Cs2Cu5NiSe6 in P-4m2 / r²SCAN / E_f -0.55 eV per atom